Computed values

TaMoN in P4/nmm, O substituting for N, 1 in 8; DFT-PBEsol (remark: doubtful: it includes the strain energy of another functional's geometry); substitution energy E_sub -0.36 eV
brucite H2MgO2 in P-3m1, ultrathin sheet, 4 layers; HSE06@PBE; computed bandgap 5.01 eV
SrZrO3 in Pnma, (001) surface, 5.8 Å film; r2SCAN+rVV10 (remark: doubtful: it includes the strain energy of another functional's geometry); γ_surf 1.40 J/m²
In5PAs4 in R3m; SevenNet-l3i5 (machine-learned potential); average volume per atom 29.0 Å³ per atom